Simulation summary

an unsupported (100) nanosheet comprising 7 cationic layers of orthorhombic Pca21-ZrO2 (c as the polar axis, unpassivated) was studied in one-shot HSE06 on r2SCAN+rVV10 orbitals and geometries (remark: this method missed its lab check; the k-mesh can miss a band edge), where its ionization energy from the bulk VBM averaged over both surfaces equals 8.54 eV.
a t-Hf0.5Zr0.5O2 (110) slab in vacuum (P42/nmc, 6 cation layers) (orientation referred to a 3.6 Å × 3.6 Å × 5.2 Å cell, cation planes alternately Hf and Zr, 2 surface O replaced 1:1 with NH per 26 Å² on each face) was studied in r2SCAN+rVV10 (remark: the same calculation in HSE06 missed its lab check; it may have no barrier to the lower form; sensitive to the arrangement of H; only metastable; the k-mesh can miss a band edge), where its ionization energy from the bulk VBM averaged over both surfaces equals 6.08 eV.
a substrate-free TiO2 film (tetragonal rutile, P42/mnm) with (101) orientation and 3 layers of cations (bare surfaces) was studied in HSE06 on r2SCAN+rVV10 geometries (remark: not checked against measurements; the k-mesh can miss a band edge), where its VBM depth below the mean vacuum level of the two faces equals 7.50 eV, its electron affinity averaged over both surfaces equals 4.01 eV and its calculated bandgap (counting any surface states) equals 3.49 eV.
a free-standing (-111) slab of monoclinic (P21/c) HfO2 with 5 cation layers (each surface carrying 4 added HF per 44 Å²) was studied in r2SCAN+rVV10 (remark: the same calculation in HSE06 missed its lab check; sensitive to the arrangement of H; the k-mesh can miss a band edge), where its ionization energy from the bulk VBM averaged over both surfaces equals 6.66 eV.
a t-HfO2 (101) slab in vacuum (P42/nmc, 6 cation layers) (2 In on Hf sites and 1 O vacancy per 45 Å² cell, dopants in the innermost layers, clean surfaces, indices of the 3.6 × 3.6 × 5.2 Å bulk cell) was studied in r2SCAN+rVV10 (remark: not checked against measurements; the doped film is only metastable; the k-mesh can miss a band edge), where its ionisation energy I measured to the upper of the slab's two vacuum levels equals 7.15 eV, its ionisation potential referenced to the lower of the two faces' vacuum levels equals 6.48 eV, its electron affinity referenced to the higher of the slab's two vacuum levels equals 3.53 eV, its χ (surface with lower E_vac) equals 2.86 eV and its calculated bandgap (counting any surface states) equals 3.62 eV.